{"formula": "GaIn₂Ni₂", "sg": "No. 164", "xc": "r²SCAN", "theoretical density [g/cm3]": 8.56, "E_compound − E_competing phases [meV per atom]": 8, "E_coh per atom [eV/atom]": 3.67, "N(EF) [per eV per atom]": 0.28}
{"formula": "L12 Ga₃Lu", "xc": "GGA-PBE", "theoretical density [g/cm3]": 8.52, "E_compound − E_competing phases [meV per atom]": -50, "E_coh per atom [eV/atom]": 3.48, "N(EF) [per eV per atom]": 0.43}
{"formula": "dimanganese boride", "sg": "No. 140", "case": "non-spin-polarized", "xc": "GGA-PBE", "theoretical density [g/cm3]": 7.63, "E_coh per atom [eV/atom]": 5.07, "N(EF) [per eV per atom]": 0.77, "lab value": "Mn2B (CuAl2 type, I4/mcm): density 7.19 g/cm³ (X-ray density, X-ray diffraction)"}
{"formula": "TiScAgS₄", "sg": "No. 74", "xc": "r2SCAN+rVV10", "theoretical density [g/cm3]": 3.83, "E_coh per atom [eV/atom]": 4.99, "N(EF) [per eV per atom]": 0.006}
{"formula": "Al6C3N2", "sg": "R-3m", "xc": "r²SCAN", "theoretical density [g/cm3]": 3.04, "E_compound − E_competing phases [meV per atom]": 101, "E_coh per atom [eV/atom]": 5.54, "N(EF) [per eV per atom]": 0.05, "lab value": "density 3.076 g/cm³ (X-ray density, X-ray diffraction)"}
{"formula": "SnCs₂Cl₄", "sg": "No. 42", "xc": "r2SCAN+rVV10", "theoretical density [g/cm3]": 3.36, "E_compound − E_competing phases [meV per atom]": 31, "E_coh per atom [eV/atom]": 3.34}
{"formula": "Bi₆RhNi", "sg": "No. 12", "xc": "r²SCAN", "theoretical density [g/cm3]": 10.47, "E_compound − E_competing phases [meV per atom]": 21, "E_coh per atom [eV/atom]": 3.04, "N(EF) [per eV per atom]": 0.41}
{"formula": "Zr₃N₃Br₂Cl", "sg": "No. 12", "xc": "r2SCAN+rVV10", "theoretical density [g/cm3]": 5.14, "E_compound − E_competing phases [meV per atom]": -1, "E_coh per atom [eV/atom]": 6.09}
{"formula": "Ir₆Zr₂B", "sg": "No. 225", "xc": "r²SCAN", "theoretical density [g/cm3]": 17.01, "E_compound − E_competing phases [meV per atom]": -131, "E_coh per atom [eV/atom]": 7.59, "N(EF) [per eV per atom]": 0.36}
{"formula": "CsAu2Sn", "sg": "Cmcm", "xc": "r²SCAN", "theoretical density [g/cm3]": 7.49, "E_compound − E_competing phases [meV per atom]": 112, "E_coh per atom [eV/atom]": 2.96, "N(EF) [per eV per atom]": 0.31}
{"formula": "LuHSe", "sg": "No. 129", "xc": "r2SCAN+rVV10", "theoretical density [g/cm3]": 9.06, "E_compound − E_competing phases [meV per atom]": 121, "E_coh per atom [eV/atom]": 4.68}
{"formula": "MnCl2", "sg": "Pmmn", "xc": "r2SCAN+rVV10", "theoretical density [g/cm3]": 3.08, "E_coh per atom [eV/atom]": 3.65, "lab value": "MnCl2 (R-3m): cohesive energy 3.5 eV per atom (heats of formation); MnCl2 (scacchite, R-3m): density 2.977 g/cm³ (298 K, specific gravity)"}
{"formula": "Ni4GeSi", "sg": "P-62m", "xc": "r²SCAN", "theoretical density [g/cm3]": 8.16, "E_compound − E_competing phases [meV per atom]": 2, "E_coh per atom [eV/atom]": 4.93, "N(EF) [per eV per atom]": 0.24}
{"formula": "NaBiNi2O6", "sg": "P312", "xc": "r²SCAN", "theoretical density [g/cm3]": 5.56, "E_compound − E_competing phases [meV per atom]": 105, "E_coh per atom [eV/atom]": 4.08}
{"formula": "Co₂KP₂", "sg": "No. 139", "xc": "r²SCAN", "theoretical density [g/cm3]": 4.17, "E_compound − E_competing phases [meV per atom]": -86, "E_coh per atom [eV/atom]": 3.99, "N(EF) [per eV per atom]": 0.34}
{"formula": "IrRbCsGe", "sg": "No. 156", "xc": "r²SCAN", "theoretical density [g/cm3]": 5.46, "E_compound − E_competing phases [meV per atom]": 312, "E_coh per atom [eV/atom]": 3.05, "N(EF) [per eV per atom]": 0.48}
{"formula": "Bi3CoWO9", "sg": "P21", "xc": "r2SCAN+U", "theoretical density [g/cm3]": 9.07, "E_compound − E_competing phases [meV per atom]": 50}
{"formula": "SrLi₂O₂", "sg": "No. 164", "xc": "r²SCAN", "theoretical density [g/cm3]": 3.71, "E_coh per atom [eV/atom]": 4.43}
{"formula": "IrRuLa₂", "sg": "No. 139", "case": "non-spin-polarized", "xc": "r2SCAN+rVV10", "theoretical density [g/cm3]": 10.64, "E_coh per atom [eV/atom]": 5.99, "N(EF) [per eV per atom]": 0.481}
{"formula": "Ca₂H₃Br", "sg": "No. 164", "xc": "r²SCAN", "theoretical density [g/cm3]": 3.01, "E_compound − E_competing phases [meV per atom]": 14}
{"formula": "KYNi4Ge4", "sg": "P4/mmm", "xc": "r²SCAN", "theoretical density [g/cm3]": 6.27, "E_compound − E_competing phases [meV per atom]": 82, "E_coh per atom [eV/atom]": 4.33, "N(EF) [per eV per atom]": 0.64}
{"formula": "Al₂Sc₂ZnO₇", "sg": "No. 6", "xc": "r²SCAN", "theoretical density [g/cm3]": 4.19, "E_coh per atom [eV/atom]": 6.28}
{"formula": "GaRu₂Ge", "sg": "No. 123", "xc": "r²SCAN", "theoretical density [g/cm3]": 10.58, "E_compound − E_competing phases [meV per atom]": 2, "E_coh per atom [eV/atom]": 5.12, "N(EF) [per eV per atom]": 0.50}
{"formula": "Be3Ga7AlI16", "sg": "P1", "xc": "r2SCAN+rVV10", "theoretical density [g/cm3]": 4.48, "E_compound − E_competing phases [meV per atom]": 56, "E_coh per atom [eV/atom]": 2.68}
{"formula": "MgGeTeO₆", "sg": "No. 163", "xc": "r2SCAN+rVV10", "theoretical density [g/cm3]": 5.53, "E_compound − E_competing phases [meV per atom]": 2, "E_coh per atom [eV/atom]": 4.69}
{"formula": "CsRbNiF6", "sg": "F-43m", "xc": "r²SCAN", "theoretical density [g/cm3]": 3.96, "E_compound − E_competing phases [meV per atom]": 8, "E_coh per atom [eV/atom]": 3.75}
{"formula": "AlTlTe₂", "sg": "No. 140", "xc": "r2SCAN+rVV10", "theoretical density [g/cm3]": 6.52, "E_compound − E_competing phases [meV per atom]": -100, "E_coh per atom [eV/atom]": 3.33}
{"formula": "Cu3Au-type Cu₃Pt", "xc": "r²SCAN", "theoretical density [g/cm3]": 12.81, "E_compound − E_competing phases [meV per atom]": -21, "E_coh per atom [eV/atom]": 4.50, "N(EF) [per eV per atom]": 0.39}
{"formula": "GaPb₂F₇", "sg": "No. 2", "xc": "r²SCAN", "theoretical density [g/cm3]": 6.94, "E_compound − E_competing phases [meV per atom]": 7, "E_coh per atom [eV/atom]": 4.18}
{"formula": "PtSrGe", "sg": "No. 62", "xc": "GGA-PBE", "theoretical density [g/cm3]": 8.92, "E_compound − E_competing phases [meV per atom]": 106, "E_coh per atom [eV/atom]": 4.42, "N(EF) [per eV per atom]": 0.52}
{"formula": "Ru₃CoYLa", "sg": "No. 164", "case": "non-spin-polarized", "xc": "GGA-PBE", "theoretical density [g/cm3]": 9.14, "E_coh per atom [eV/atom]": 5.78, "N(EF) [per eV per atom]": 0.99}
{"formula": "HfLaKO₄", "sg": "No. 113", "xc": "r²SCAN", "theoretical density [g/cm3]": 6.30, "E_compound − E_competing phases [meV per atom]": -14, "E_coh per atom [eV/atom]": 6.57}